Computed values

compound & space group & case & theory & remark & result \\
\hline
H⁻ production by DEA to gas-phase SiH$_{2}$Cl$_{2}$ with SiHCl$_{2}$ as the neutral fragment & - & - & CCSD(T)//ωB97X-D3(BJ) & not checked against measurements & minimum energy thermochemically required for the reaction at 0 K 3.19 eV \\
Si & P6$_{3}$/mmc & substitutional S on the Si site at the I3 (T2) (0001) stacking fault, net charge 0, measured from its energy on the bulk site & r²SCAN (VASP) & not checked against measurements & E$_{seg}$ (hexagonal stacking, 1.2 Å from the fault midplane) 0.107 eV; E$_{site}$ at d = 2.0 Å from the fault center (cubic layer) -0.015 eV; E$_{site}$ at d = 4.3 Å from the fault center (cubic layer) 0.016 eV; E$_{seg}$ (hexagonal stacking, 5.1 Å from the fault midplane) 0.174 eV; E$_{seg}$ (hexagonal stacking, 13.8 Å from the fault midplane) 0.007 eV \\
gaseous InMe(OEt)⁺ & - & singlet, cation of: ethoxo(methyl)indium & ωB97X-D3(BJ) & - & ZPVE 2.898 eV \\
amorphous SiCN:H with a hydrogen content of 39 at.% (simulation cell Si$_{36}$N$_{22}$C$_{28}$H$_{54}$) & - & one NH3 molecule, bottleneck site of one cell, centred 1.38 Å from the nearest atom of the original gas-free glass, encircled by 12 Si, 5 C and 7 N ring atoms, nearest contact hydrogen to hydrogen at 1.83 Å & r²SCAN+rVV10 & not checked against measurements; the glass is a bond-switching model; a lower path may be missing & permeation energy barrier ΔE$_{perm}$ (top of the easiest pathway through the glass, with the free gas as zero) 1.17 eV; percolation barrier for diffusion through the glass, measured from the deepest site 1.75 eV; zero-point vibrational energy correction to the permeation barrier height 0.13 eV \\
a-InGaZnO$_{4}$ (low density, 5.53 g/cc) & - & Ga atom (bonded to 4 O; 3.24 Å from the defect) at interstitial H (charge +1; as a hydroxyl; nearest metals Zn at 2.6 Å, In at 2.7 Å, In at 2.8 Å, Ga at 3.2 Å and Ga at 3.2 Å) & LAK on r²SCAN geometries & such values missed their lab check; a learned potential made the glass; includes a lasting rearrangement of the glass & ⁷¹Ga quadrupole coupling constant (C_Q) 19.7 MHz \\
HfO$_{2}$:Ce (Pca2₁, Ce on 6.25% of cation sites) & - & (111) thin film, in-plane biaxial strain +3%, one Hf$_{30}$Ce$_{2}$O$_{64}$ quasirandom supercell, homogeneous ferroelectric switching along the Pbcm path in which O²⁻ penetrates the cation planes & DFT-PBEsol & not checked against measurements & ferroelectric switching barrier 181.6 meV per formula unit; ΔE(reversed − initial), same dopant site occupancy -9.2 meV per formula unit; half of the polarisation reversal 2P_s along the c-axis 76.0 μC cm⁻² \\
quartz (SiO$_{2}$) & P3$_{2}$21 & C incorporated on the O sublattice adjacent to C incorporated on the O sublattice, charge +1, spin 1/2, about C1 symmetry, nucleus: Si with 2 O at 1.57 Å and 2 C at 1.82 to 1.87 Å, 1.87 Å from the atom with the most spin & r²SCAN on HSE06 geometries & this charge is never the stable one; the isotropic part lacks core polarization & ²⁹Si a$_{iso}$ -10.8 MHz; anisotropic ²⁹Si hyperfine constant b (A∥ = a + 2b) -35.8 MHz \\
single tungsten adatom on a bare AlN(10$\bar{1}$0) surface & - & - & r²SCAN+rVV10 & this method missed its lab check on metal adatoms & adatom adsorption energy, E$_{ads}$ = E(slab+atom) − E(slab) − E(atom) -3.281 eV \\
two-atom system of uncharged Ag and Cs in free space & - & pair energy minus the sum of the isolated-atom energies, lowest state found & scalar-relativistic r²SCAN & not checked against measurements & interaction potential at an internuclear distance of 1.4 Å 50.13 eV; interaction potential at an internuclear distance of 1.5 Å 33.21 eV; interaction potential at an internuclear distance of 1.6 Å 22.01 eV; interaction potential at an internuclear distance of 1.8 Å 9.463 eV; interaction potential at an internuclear distance of 2 Å 3.714 eV; interaction potential at an internuclear distance of 2.2 Å 0.999 eV \\
amorphous indium-gallium oxide (1:1 In:Ga) & - & O vacancy (charge +1; the missing O was bonded to 3 Ga; nearest metals Ga at 2.0 Å, Ga at 2.0 Å, Ga at 2.4 Å, In at 3.4 Å and Ga at 3.7 Å) & HSE06 on r²SCAN geometries & not checked against measurements; a learned potential made the glass; it may ionize in a larger cell; this form is never the stable one in HSE06 & standard deviation σ of the entire In, Ga and H hyperfine pattern in ESR 149.1 mT; RMS field spread σ$_{B}$ of the whole In, Ga and H EPR hyperfine pattern about its center of gravity (largest single-nucleus contribution excluded) 33.6 mT; normalized participation ratio of the spin density (~180-atom cell) 0.019 \\
gas-phase dissociative electron attachment e⁻ + CH2FCF2 → CH2=CF2 + F⁻ & - & parent molecule: 1,1,2-trifluoroethyl radical & PBE0-D3(BJ)//ωB97X-D3(BJ) & not checked against measurements & minimum energy thermochemically required for the reaction at 0 K -1.15 eV \\
Mg1 O1 & - & N interstitial, most stable configuration on the diffusion path & DFT (r2SCAN) & not checked against measurements & relaxation volume (charge state +1, electron reservoir at the VBM) 15.0 Å3; relaxation volume ΔV$_{rel}$ of the +1 charge state, Fermi energy at the conduction band edge 24.9 Å3 \\
Ni(CO)$_{3}$* fragmentation step giving Ni(CO)$_{2}$* + CO* on a NiSi(111) slab with an Ni/Si mixed termination & - & - & optB88-vdW//rev-vdW-DF2 & the same calculation in rev-vdW-DF2 missed its lab check & forward activation barrier from the adsorbed reactant 0.00 eV \\
regular Si-N bond near the interface of nitrided SiO2 on Si(001) & - & 1.5 Å into the amorphous SiO2 from interface 1, total charge 0, reaction: Si-N + H2 → Si-H + H-N & RPBE & one path at one site in one model; may include a change elsewhere in the stack; not checked against measurements & E$_{TS}$ relative to neutral site + H$_{2}$(g) 2.60 eV; final-state energy relative to the isolated neutral site and gas-phase H$_{2}$ 0.87 eV \\
amorphous In-Ga-Zn-O (In:Ga:Zn = 1:3:6) & - & O atom (bonded to 2 Ga and 1 Zn; 3.38 Å from the defect) at interstitial H (charge -1; as a hydroxyl; nearest metals Zn at 2.4 Å, Zn at 2.5 Å, Ga at 2.8 Å, Ga at 2.9 Å and Zn at 2.9 Å) & DFT (r2SCAN) & not checked against measurements; a learned potential made the glass; it may ionize in a larger cell; metals trap two of the electrons, and in HSE06 such forms are almost never as stable as charge +1; without the cell's charged background, about 0.2 eV higher per unit of positive charge; with the core hole its sign may differ & initial-state O 1s core-level shift (CLS) from the mean O binding energy in the defect-free film -0.01 eV; O 1s binding energy shift in the initial-state approximation, relative to the same atom without the defect -0.05 eV \\
β-Si3N4(0001) with 6.0 F and 6.0 NH per nm², after adsorbing 5.3 HF per nm² & - & reaction HF(g) → HF(surface, split or whole), 1.50 nm² cell & RPA@PBEsol//r²SCAN+rVV10 & not checked against measurements; a rebuilt layer, which a real surface needn't reach & mean reaction energy between zero coverage and this coverage -0.83 eV \\
the reaction MoO(N(CH3)2)* → MoO* + N(CH3)2* on Mo(111) & - & - & rev-vdW-DF2 & this method puts whole depositions too far uphill & surface reaction energy ΔE, each adsorbate in its own cell 0.31 eV \\
rupture of the silicon-silicon bond in SiH(OSiH$_{3}$)$_{2}$-SiH$_{3}$ (a molecular model of native oxide on Si) on attack by the OH⁻ ion in water & - & 3 additional explicit H₂O, etchant at 1 mol L⁻¹, associative reaction path & ωB97M-V/SMD//B3LYP-D4 & this method missed its lab check; rough, as its top isn't a saddle & gas-phase electronic contribution to ΔG‡ at 25 °C -24.5 kJ mol⁻¹; continuum solvation contribution to ΔG‡ at 25 °C 0.0 kJ mol⁻¹; ZPE contribution to ΔG‡ at 25 °C 10.0 kJ mol⁻¹; thermal correction to ΔH‡ at 25 °C (ZPE not included) 0.3 kJ mol⁻¹; entropy correction (-TΔS) to the Gibbs activation energy at 25 °C 55.7 kJ mol⁻¹ \\
baddeleyite (ZrO$_{2}$) & - & Tc incorporated on the Zr sublattice, ground-state structure at each charge state q & DFT (r2SCAN) & the supercell may bias an open shell's anisotropy; not checked against measurements & lowest of the three principal elastic dipole components, charge -1, Fermi level pinned to the VBM (positive = lattice dilation) -5.9 eV; elastic dipole P$_{mid}$ (intermediate eigenvalue, positive for outward expansion of the crystal), charge -1, E$_{F}$ = VBM 0.6 eV; highest elastic dipole principal value for the defect with charge -1, Fermi level at the top of the valence band (expansion positive) 4.6 eV \\
CaF2-type CoSi$_{2}$ & - & Au incorporated on the Co sublattice & DFT-PBEsol & not checked against measurements & elastic dipole P, with P$_{ij}$ = P δ$_{ij}$ (positive for expansion of the host) 14.2 eV \\
disordered RuO$_{2}$ on Ru(0001) with an OH density of 3.8 nm⁻² (ruthenium native-oxide model) & - & reaction O-H* + MoF6 → O-MoF5* + HF, in-plane cell area 1.57 nm² & rev-vdW-DF2//r²SCAN+rVV10 & not checked against measurements; a structure isn't fully relaxed; its electronic state is in doubt; one patch of a glass that a learned potential made; the reference surface relaxed to a lower form & energy of the adsorbed products relative to the separated reactants -1.16 eV; ΔE, separated reactants → separated products -0.53 eV \\
F⁻ + ZrF$_{2}$(NH$_{2}$)⁺ ion-pair channel of gas-phase ZrF$_{3}$(NH$_{2}$) under electron impact & - & - & r²SCAN-D4//ωB97X-D3(BJ) & not checked against measurements & minimum energy thermochemically required for the reaction at 0 K 10.40 eV \\
alpha-AlF$_{3}$ (01$\bar{1}$2) slab with one surplus AlF$_{3}$ formula unit on the surface & - & reaction Al(SCH3)2* + F* + CH3SH(g) → Al(SCH3)3* + HF(g) at the added Al atom (originally bonded to 5 F), 1.92 nm² slab cell & RPBE//r²SCAN+rVV10 & not checked against measurements & ΔE of ligand uptake 0.95 eV \\
Ir & - & Ir-vacancy-assisted migration of Ir-site Pt, path: the lowest for long-range travel & DFT-PBEsol & a rival form or path lies close; this method missed its lab check & energy barrier to migration with the cell volume changed hydrostatically by -1.5% 2.939 eV; energy barrier to migration with the cell volume changed hydrostatically by +1.5% 2.696 eV; minimum hopping barrier among orientations at ε$_{biaxial}$ = -2% in the (111) plane 2.930 eV; minimum hopping barrier among orientations at ε$_{biaxial}$ = +2% in the (111) plane 2.476 eV; migration energy at -1% strain under uniaxial stress along [100], most favorable orientation 2.760 eV; migration energy at +1% strain under uniaxial stress along [100], most favorable orientation 2.625 eV \\
gas-phase reaction PCl2(NiPr2) → PCl2 + NiPr2 & - & - & a collision-limit estimate on PBE0-D3(BJ) & not checked against measurements & upper bound on log10(k∞/s⁻¹) at 200 °C -11.3; upper bound on log10(k∞/s⁻¹) at 300 °C -5.8; upper bound on log10(k∞/s⁻¹) at 400 °C -1.9 \\
α-Al$_{2}$O$_{3}$ & R$\bar{3}$c & Rh incorporated on the Al sublattice, overall spin moment 1 μB when the defect charge is +1, 0 μB when it is 0 & DD-r²SCAN & - & total mass-weighted distortion ΔQ (+1/0) 0.84 amu^½ Å; largest atom displacement on changing charge state, +1/0 0.06 Å \\
reaction TiCpCl2* + AlH(CH3)2Cl* → Ti(CH3)CpCl2* + AlH(CH3)Cl* on Al-terminated Al3Ti(110) & - & - & RPBE//rev-vdW-DF2 & a much lower path may exist & E$_{TS}$ − E$_{IS}$, with the reactants adsorbed separately as the initial state 1.74 eV \\
alpha-As$_{2}$Te$_{3}$ & C2/m & Mg interstitial & DD-RSH-CAM & - & minimum Mg–Te interatomic distance in charge state +2 2.89 Å \\
Se_Ge substitutional impurity in free-standing monolayer GeSe with a puckered honeycomb lattice & - & - & dielectric-dependent range-separated hybrid r²SCAN & the same atoms are lower as another defect; such values missed their lab check & (0/+) CTL above the VBM 0.30 eV; (0/+) CTL below the CBM 2.36 eV; absolute (+1/0) transition level (vacuum level = 0) -5.22 eV; (-/0) CTL above the VBM 1.28 eV; (-/0) CTL below the CBM 1.38 eV; absolute (0/-1) transition level (vacuum level = 0) -4.24 eV \\
reaction Sc(Me-amd)3* + H* → Sc(Me-amd)2* + HMe-amd* on Al/Sc-terminated Al3Sc(111) & - & HMe-amd: N,N'-dimethylacetamidine, Me-amd: N,N'-dimethylacetamidinate & optB88-vdW//rev-vdW-DF2 & this method puts whole depositions too far uphill & surface reaction energy ΔE, each adsorbate in its own cell 0.32 eV \\
Al1 Au2 Sc1 & Fm$\bar{3}$m & monocrystalline with (001) top facet, current flow in the plane of that facet and normal to [110], zero surface specularity & r²SCAN + a Boltzmann size-effect model & not checked against measurements; its bulk resistivity comes from a calculation that missed its lab check; the phonons aren't converged; the lattice has imaginary phonons at 295 K in one or more functionals & thin-film resistivity at 295 K and 5 nm thickness 50.0 μΩ-cm; thin-film resistivity at 295 K and 10 nm thickness 46.0 μΩ-cm; thin-film resistivity at 295 K and 20 nm thickness 44.2 μΩ-cm \\
pristine Rh(111) surface & - & reaction HfCl4 → HfCl3* + Cl* (dissociative adsorption), in-plane supercell area 0.99 nm² & rev-vdW-DF2//r²SCAN+rVV10 & r2SCAN+rVV10 missed its lab check on barriers; its electronic state is in doubt; r2SCAN+rVV10's magnetism here may be an artefact & activation energy from the adsorbed state 0.15 eV; ΔE‡ measured from the infinitely separated reactants -1.98 eV; reverse activation barrier E$_{a}$(rev) 0.01 eV \\